Calculated properties

MgAg2Ga3 (space group Pmc21) by r²SCAN → real part of the dielectric function at 633 nm -25, optical dielectric constant (imaginary part, 633 nm) 27
BaPd12Ge6 (space group R-3m) by r²SCAN → real part of the dielectric function at 633 nm 0.74, optical dielectric constant (imaginary part, 633 nm) 19
Ba4RhAuCl2 (space group P2/m) by r²SCAN+rVV10 → Bader volume averaged over Ba sites 30.0 Å^3, Bader volume averaged over Rh sites 39.3 Å^3, Bader volume averaged over Au sites 41.7 Å^3, Bader volume averaged over Cl sites 35.7 Å^3
CaMg3O4 (space group Cmmm) by HSE06 → theoretical energy gap 5.8 eV
MnTiO4 (space group P21/c) by r²SCAN+U → K_0 235 GPa
HfNbAl4 (space group F-43m) by r²SCAN → main component V_zz of the EFG tensor at Hf 0.00 ×10²¹ V/m², main component V_zz of the EFG tensor at Nb 0.00 ×10²¹ V/m², main component V_zz of the EFG tensor at Al 0.20 ×10²¹ V/m², electric field gradient asymmetry η at the aluminum nucleus 0.00, unsigned quadrupole coupling constant (QCC) of Al 0.720 MHz, highest-frequency Al NQR line 0.216 MHz
LiSr3AuO6 (space group R-3c) by r²SCAN → m_e* 4.40 m₀
S (space group P2_12_12_1) by r²SCAN+rVV10 → Bader partial charge averaged over S sites 0.00 e
Tl3GeTe3 (space group P-1) by r²SCAN+rVV10 → Bader volume averaged over Tl sites 31.9 Å^3, Bader volume averaged over Ge sites 18.9 Å^3, Bader volume averaged over Te sites 40.6 Å^3
K2LiPuBr6 (space group P21/c) by r²SCAN+U → theoretical direct gap E_g^dir 2.00 eV, theoretical SOC-corrected band gap 1.76 eV
La2Ni3Al5 (space group Ibam) by r²SCAN → La 5d projected DOS at the Fermi level (states/eV per La atom) 0.46, La 4f projected DOS at the Fermi level (states/eV per La atom) 0.059, Ni 3d projected DOS at the Fermi level (states/eV per Ni atom) 0.37, Al 3p projected DOS at the Fermi level (states/eV per Al atom) 0.26
BaCaLa2In4 (space group R-3m) by r²SCAN → N(E_F) 0.62 per eV per atom
ScMgRh5P2 (space group P4/mmm) by r²SCAN → theoretical energy gap 0.0 eV
RbK2LaCl6 (space group R3) by r²SCAN+rVV10 → centre of gravity of the occupied La 4f states with respect to the top of the valence band -0.36 eV, electron occupation of the 3p subshell per chlorine atom 5.6, centre of gravity of the occupied Cl 3p states with respect to the top of the valence band -0.59 eV
Mg4PdGa (space group I422) by r²SCAN → real part of the dielectric function at 633 nm -18, optical dielectric constant (imaginary part, 633 nm) 17
C6H8ClN3O5 (space group P-1) by r²SCAN+rVV10 → Bader volume averaged over C sites 10.2 Å^3, Bader volume averaged over H sites 4.0 Å^3, Bader volume averaged over O sites 17.0 Å^3, Bader volume averaged over N sites 12.5 Å^3, Bader volume averaged over Cl sites 5.5 Å^3